DFT results

compound; space group; method; result
tetragonal HfTiZn2Al4; P4/mmm, tetragonal; r²SCAN; "line resistivity at 8 nm linewidth and 300 K (square cross-section, r2SCAN) 21.7 μΩ cm; κe at 300 K 102 W/(m·K)"
Ti2ReGa; Fm-3m; r²SCAN; line resistivity at 8 nm linewidth and 300 K (square cross-section, r2SCAN) 75.0 μΩ cm
tetragonal Cu2Be; I4/mmm, tetragonal; r²SCAN; line resistivity at 8 nm linewidth and 300 K (square cross-section, r2SCAN) 10.4 μΩ cm
Sc2PCl2; P-3m1; r²SCAN; line resistivity at 8 nm linewidth and 300 K (square cross-section, r2SCAN) 30.7 μΩ cm
cubic LiPt2Zn; Fm-3m, cubic; r²SCAN; line resistivity at 8 nm linewidth and 300 K (square cross-section, r2SCAN) 20.1 μΩ cm
tetragonal SrCuAsN; P4/nmm, tetragonal; r²SCAN; line resistivity at 8 nm linewidth and 300 K (square cross-section, r2SCAN) 25.9 μΩ cm
ε-ZrH2; I4/mmm; r²SCAN; line resistivity at 8 nm linewidth and 300 K (square cross-section, r2SCAN) 36.0 μΩ cm
tetragonal TcOsAl2; P4/nmm, tetragonal; r²SCAN; line resistivity at 8 nm linewidth and 300 K (square cross-section, r2SCAN) 38.0 μΩ cm
SrCu4P3; P4/mmm; r²SCAN; line resistivity at 8 nm linewidth and 300 K (square cross-section, r2SCAN) 40.6 μΩ cm
YbNi2B2C; I4/mmm; r²SCAN; line resistivity at 8 nm linewidth and 300 K (square cross-section, r2SCAN) 36.3 μΩ cm
Nb2Be3B; P-6m2; r²SCAN; line resistivity at 8 nm linewidth and 300 K (square cross-section, r2SCAN) 23.6 μΩ cm
cubic Li2NiSi; F-43m, cubic; r²SCAN; line resistivity at 8 nm linewidth and 300 K (square cross-section, r2SCAN) 16.9 μΩ cm
Zr2SiSb3; P-4m2; r²SCAN; line resistivity at 8 nm linewidth and 300 K (square cross-section, r2SCAN) 46.8 μΩ cm
rhombohedral CoNi2Be2Si2; R-3m, rhombohedral; r²SCAN; line resistivity at 8 nm linewidth and 300 K (square cross-section, r2SCAN) 20.4 μΩ cm
tetragonal ScCo2B2; I4/mmm, tetragonal; r²SCAN; line resistivity at 8 nm linewidth and 300 K (square cross-section, r2SCAN) 17.4 μΩ cm
LaMgSiB3; I4/mmm; r²SCAN; line resistivity at 8 nm linewidth and 300 K (square cross-section, r2SCAN) 39.0 μΩ cm
Li2PdPt; R-3m; r²SCAN; line resistivity at 8 nm linewidth and 300 K (square cross-section, r2SCAN) 8.1 μΩ cm
tetragonal ThRh2B2; I4/mmm, tetragonal; r²SCAN; line resistivity at 8 nm linewidth and 300 K (square cross-section, r2SCAN) 14.4 μΩ cm
tetragonal Hf2TcIn; P4/mmm, tetragonal; r²SCAN; line resistivity at 8 nm linewidth and 300 K (square cross-section, r2SCAN) 61.3 μΩ cm
hexagonal MoCoP2; P6_3/mmc, hexagonal; r²SCAN; line resistivity at 8 nm linewidth and 300 K (square cross-section, r2SCAN) 31.2 μΩ cm
hexagonal YCu2In; P6_3/mmc, hexagonal; r²SCAN; line resistivity at 8 nm linewidth and 300 K (square cross-section, r2SCAN) 36.9 μΩ cm
TiCoAl5; P4/mmm; r²SCAN; line resistivity at 8 nm linewidth and 300 K (square cross-section, r2SCAN) 22.8 μΩ cm
hexagonal SrNiP; P6_3/mmc, hexagonal; r²SCAN; line resistivity at 8 nm linewidth and 300 K (square cross-section, r2SCAN) 21.0 μΩ cm
tetragonal SrPdPtH3; I4mm, tetragonal; r²SCAN; line resistivity at 8 nm linewidth and 300 K (square cross-section, r2SCAN) 40.8 μΩ cm
cubic CoAlSb; F-43m, cubic; r²SCAN; line resistivity at 8 nm linewidth and 300 K (square cross-section, r2SCAN) 22.0 μΩ cm
orthorhombic Zr2Be3Si; Pmmn, orthorhombic; r²SCAN; line resistivity at 8 nm linewidth and 300 K (square cross-section, r2SCAN) 40.5 μΩ cm
hexagonal BaPtSb; P6_3/mmc, hexagonal; r²SCAN; line resistivity at 8 nm linewidth and 300 K (square cross-section, r2SCAN) 54.5 μΩ cm
trigonal ScBe4P4; P-3m1, trigonal; r²SCAN; line resistivity at 8 nm linewidth and 300 K (square cross-section, r2SCAN) 57.6 μΩ cm
tetragonal BaRhH2; P4/mmm, tetragonal; r²SCAN; line resistivity at 8 nm linewidth and 300 K (square cross-section, r2SCAN) 8.9 μΩ cm
tetragonal Sc2MgRu; P4/mmm, tetragonal; r²SCAN; line resistivity at 8 nm linewidth and 300 K (square cross-section, r2SCAN) 14.6 μΩ cm
Na2Cd2SnAs; P4mm; r²SCAN; line resistivity at 8 nm linewidth and 300 K (square cross-section, r2SCAN) 25.0 μΩ cm
CuBeSi; P4/nmm; r²SCAN; line resistivity at 8 nm linewidth and 300 K (square cross-section, r2SCAN) 15.8 μΩ cm